Calculated properties

Calculations on alpha-germanium monotelluride with HSE06 yield a computed smallest direct gap of 0.97 eV.